rVV10 predicts that P substituting for Te (site 3 of 3) in Pt5Se7Te3 (P1) (1 in 6) has a density of electronic states g(E) within roughly 0.4 eV on either side of the Fermi level of 0.306 states/eV per atom. r²SCAN gives a neutral vacancy on the nickel sublattice (V(Ni)) (next to 3 Ga, 4 Ni, 3 Sc and 1 Ti) in ScTiNi4Ga2 (P-6m2) (simulation box of 32 atoms) a density of electronic states g(E) within roughly 0.4 eV on either side of the Fermi level of 0.670 states/eV per atom. HISS predicts that a chromium-on-platinum substitution (Cr(Pt)) in L12 PtCu3 (1-in-8 replacement) has a density of electronic states g(E) within roughly 0.4 eV on either side of the Fermi level of 0.208 states/eV per atom, an electron spin polarization in an energy window around E_F of -4.85 %, a net spin magnetic moment per cell of 4.994 μ_B and a maximum atom-resolved spin moment of 4.089 μ_B. GGA-PBEsol gives a neutral vacancy on the vanadium sublattice (v(V)) in VCo4Al5 (P4/mmm) (simulation box of 40 atoms) a density of electronic states g(E) within roughly 0.4 eV on either side of the Fermi level of 0.522 states/eV per atom. HSE06 predicts that a palladium-on-ruthenium substitution (Pd(Ru)) in YRuIrSi2 (I-4m2) (11.1% Pd-doped) has a density of electronic states g(E) within roughly 0.4 eV on either side of the Fermi level of 0.271 states/eV per atom. GGA-PBEsol gives a carbon-on-boron substitution (C(B)) in Mo5B2P (Fmmm) (1-in-8 replacement) a density of electronic states g(E) within roughly 0.4 eV on either side of the Fermi level of 0.649 states/eV per atom. LDA predicts that an iridium-on-niobium substitution (Ir(Nb)) (6-fold site) in Nb3Si2 (P4/mbm) (16.7% Ir-doped) (remark: doubtful: the average over energy may be far from the value at the Fermi level itself, and can even change the other way) has a density of electronic states g(E) within roughly 0.4 eV on either side of the Fermi level of 0.644 states/eV per atom. vdW-DF predicts that a tantalum-on-indium substitution (Ta(In)) in D019 Ti3In (1-in-6 replacement) has a density of electronic states g(E) within roughly 0.4 eV on either side of the Fermi level of 1.254 states/eV per atom. r²SCAN+D3(BJ)-ATM predicts that germanium at a substitutional site (Ge(Al)) in hcp aluminum (P63/mmc) (2.08% Ge-doped) has a density of electronic states g(E) within roughly 0.4 eV on either side of the Fermi level of 0.398 states/eV per atom. HSE06 predicts that a palladium-on-gold substitution (Pd(Au)) in MgAuCu2 (I4/mmm) (11.1% Pd-doped) has a density of electronic states g(E) within roughly 0.4 eV on either side of the Fermi level of 0.238 states/eV per atom. GGA-PBEsol gives neutral oxygen at an interstitial site (O(i)) in Co2PtNi (P4/mmm) (simulation box of 32 atoms) a density of electronic states g(E) within roughly 0.4 eV on either side of the Fermi level of 1.105 states/eV per atom, an electron spin polarization in an energy window around E_F of -59.60 %, a net spin magnetic moment per cell of 38.06 μ_B and a maximum atom-resolved spin moment of 1.823 μ_B. GGA-PBEsol predicts that a neutral vacancy on the aluminum sublattice (V(Al)) (site 2 of 5) in Pt3NiCuAl7 (Amm2) (simulation box of 24 atoms) has a density of electronic states g(E) within roughly 0.4 eV on either side of the Fermi level of 0.440 states/eV per atom. GGA-PBEsol predicts that a zinc-on-copper substitution (Zn(Cu)) (site 1 of 4) in Cu9Sn2Sb (C2/m) (1-in-36 replacement) has a density of electronic states g(E) within roughly 0.4 eV on either side of the Fermi level of 0.294 states/eV per atom. r²SCAN gives a neutral vacancy on the manganese sublattice (V(Mn)) in MnPd6In (P4/mmm) (simulation box of 32 atoms) a density of electronic states g(E) within roughly 0.4 eV on either side of the Fermi level of 0.803 states/eV per atom, an electron spin polarization in an energy window around E_F of -10.01 %, a net spin magnetic moment per cell of 15.63 μ_B and a maximum atom-resolved spin moment of 4.242 μ_B. mBEEF predicts that a neutral Ta-on-W antisite in Ta2V3W (R-3m) (24-atom cell) has a density of electronic states g(E) within roughly 0.4 eV on either side of the Fermi level of 0.886 states/eV per atom. r²SCAN gives a neutral indium antisite on the bismuth site (In(Bi)) in In5Bi (R32) (simulation box of 24 atoms) a density of electronic states g(E) within roughly 0.4 eV on either side of the Fermi level of 0.459 states/eV per atom. HSE06 gives a titanium-on-niobium substitution (Ti(Nb)) (site 1 of 4) in Nb6WIr (Amm2) (1-in-24 replacement) a density of electronic states g(E) within roughly 0.4 eV on either side of the Fermi level of 0.597 states/eV per atom. GGA-PBEsol predicts that LaRu2Sb2 (P4/nmm) has a density of electronic states g(E) within roughly 0.4 eV on either side of the Fermi level of 0.650 states/eV per atom. MGGAC predicts that Rh3Pd (I4/mmm) has a density of electronic states g(E) within roughly 0.4 eV on either side of the Fermi level of 1.443 states/eV per atom. r²SCAN gives Pd4AlGaS6 (P1) a density of electronic states g(E) within roughly 0.4 eV on either side of the Fermi level of 0.292 states/eV per atom and a ΔH_mix relative to Pd2GaS3 (Cm) and Pd2AlS3 (Cm) of 0.634 meV/atom. GGA-PBEsol predicts that TaNb3VN5 (Amm2) has a density of electronic states g(E) within roughly 0.4 eV on either side of the Fermi level of 0.172 states/eV per atom. HSE06 predicts that a neutral vacancy on the palladium sublattice (V(Pd)) (site 1 of 3) in Ba2MgPd4In3 (P-4m2) (simulation box of 30 atoms) has a density of electronic states g(E) within roughly 0.4 eV on either side of the Fermi level of 0.465 states/eV per atom. BEEF-vdW predicts that an aluminum-on-gallium substitution (Al(Ga)) in CaPd2Ga3 (P6/mmm) (1-in-18 replacement) has a density of electronic states g(E) within roughly 0.4 eV on either side of the Fermi level of 0.435 states/eV per atom. MVS predicts that a mercury-on-zinc substitution (Hg(Zn)) (6-fold site) in TaZn2 (P63/mmc) (1-in-24 replacement) has a density of electronic states g(E) within roughly 0.4 eV on either side of the Fermi level of 0.505 states/eV per atom.